DFT results

Compound  Space group  Theory  Energy of formation [eV per atom]
BABF (BaAl(BO3)F2)  P63/m, no. 176  r²SCAN+rVV10  -3.5